Compound & Method & Remark & Electron barrier [eV] & Hole barrier [eV] \\
\hline
BeTe(110)/Zr$_5$Si$_3$ interface & r2SCAN with HSE06 band edges & this method failed a lab check: a barrier's change between two contacts on one III–V crystal; this method failed a lab check: a barrier's change between two nitrides or other such compounds on Si or Ge & 1.31 & 1.09 \\